First-principles data

Compound & Space group & Case & Theory & Remark & Result \\
\hline
Ca2MgO3 & P-3m1 & Cu on the Mg site (Cu_Mg), 1 of 4 replaced & r²SCAN+rVV10 & - & total spin moment per cell 1 μB; highest spin magnetic moment among all atomic sites 0.619 μB \\
Sn2Ge3C (100) & Imm2 & d_slab = 9.7 Å & DFT-LDA & - & ionization energy 4.55 eV \\
Y2CoAl & P4/mmm & Zn substituting for Al, 1 in 8 & DFT (r2SCAN) & - & energy of substitution 0.23 eV \\
Cs3RbBr4 & Cmmm & Se substituting for Br (next to 5 Cs and 1 Rb), 1 in 16 & DFT (PBEsol) & doubtful: two programs disagree under PBEsol & highest spin magnetic moment among all atomic sites 0.824 μB \\
Co2Pt3Ni4 (001) & C2/m & d_slab = 11.1 Å & DFT (PBEsol) & - & work function Φ 5.15 eV \\
BaCuMnSe3 (110) & Cmcm & d_slab = 7.6 Å & hybrid DFT (HSE06) & - & ionization energy 4.53 eV \\
Sc2PS & Pmmn & - & DFT (PBEsol) & - & DOS within ~0.4 eV of E_F 0.352 states/eV per atom \\
TaSn3S2Se6 & P3m1 & neutral vacant Se site (Va_Se) (site 1 of 6), 48-atom supercell, referenced to the pure elements & TM & doubtful: it includes the strain energy of another functional's geometry & formation energy E_f 1.92 eV \\
Pd5Au2Cu & I4/mmm & Pt substituting for Au, 25% Pt & HISS & doubtful: the k-mesh, or the interpolation on it, may be too coarse & DOS within ~0.4 eV of E_F 0.619 states/eV per atom \\
Ga3Al2NP4 & Cm & - & rMS-RPBEl & - & conduction-band effective mass 0.18 m_0 \\
ZrPtPdIn & F-43m & - & MS0 & - & DOS within ~0.4 eV of E_F 0.530 states/eV per atom \\
Ba2Se3 & Cmc21 & - & hybrid DFT (HSE06) & doubtful: it includes the strain energy of another functional's geometry & ΔE_f -1.75 eV per atom \\
Nb2MnSi2 & P4/mbm & Al on the Si site (Al_Si), 1 of 12 replaced & HSE12s & not the ground state & DOS within ~0.4 eV of E_F 0.306 states/eV per atom; spin polarization ratio near the Fermi energy 55.60 %; total spin moment per cell 18.46 μB; highest spin magnetic moment among all atomic sites 4.171 μB \\
Pb4SnS3Se2 & Cm & - & DFT (r2SCAN) & - & ΔE_f -0.63 eV per atom \\
La2Ir2Al3 & C2/m & - & DFT (r2SCAN) & - & average bond length from Al to its 6 closest atoms 2.677 Å \\
ordered Zr0.75Ti0.25S2 & - & neutral vacant Zr site (Va_Zr) in a sheet, 36-atom supercell, referenced to the pure elements & MACE-MPA-0 (machine-learned potential) & - & formation energy E_f 5.77 eV \\